Calculated properties

When the (111) surface of PtCu3 [Pm-3m] is calculated with BEEF-vdW, on RPBE's structures, the S adsorption energy (BEEF-vdW) is -1.08 eV.

We ran BEEF-vdW, on RPBE's structures on the (010) surface plane of η2-CuAl and found that its S adsorption energy (BEEF-vdW) is -1.95 eV.

We ran BEEF-vdW, on RPBE's structures on the (001) surface plane of Cu₃Al [Pmmn] and found that its S adsorption energy (BEEF-vdW) is -1.21 eV.

When the (001) surface of TiAsTe [Immm] (slab: large) is calculated with BEEF-vdW, on RPBE's structures, the S adsorption energy (BEEF-vdW) is -1.54 eV.